## Rh(111) (clean surface), F atom (bonded to 3 Rh of the surface) of adsorbed atomic F, at a coverage of 1.01/nm²
PBEsol ΔSCF on r2SCAN+rVV10 geometries results
remark: not checked against measurements
core-level F 1s binding-energy shift (relative to F bonded to H in gaseous HF, after adding the adsorbate-free surface's work function): -6.14 eV

## amorphous multicomponent oxide with In, Ga and Zn cations in a mole ratio of 5:1:3, In atom (bonded to 5 O; to 6 O without the defect; 2.52 Å from the defect) at an O vacancy (charge 0; the missing O was bonded to 3 In; nearest metals In at 2.0 Å, Zn at 2.2 Å, In at 2.4 Å, In at 2.5 Å and In at 2.9 Å)
LAK on r2SCAN geometries results
remark: such values missed their lab check, which had only other elements; a learned potential made the glass; the structure isn't a minimum in HSE06; it may ionize in a larger cell
quadrupole coupling C_Q of ¹¹⁵In: 158 MHz